First-principles data

PBEsol on rescaled r2SCAN geometries predicts that cleavage through a sheet of Be on Cu sites in the (100) plane of Cu (Fm-3m) (3.92 Be per nm² or 1 per 4 primitive cells of the plane, neutral cell, cut between atomic planes 1.79 Å apart) (remark: the same calculation in r2SCAN missed its lab check) has a change in the relaxed work of separation per Be atom (its segregation energy from the crystal to the new surface, negative if it embrittles) of 0.07 eV and a relative change in the relaxed work of separation (from the pure crystal's) of 1.2 %.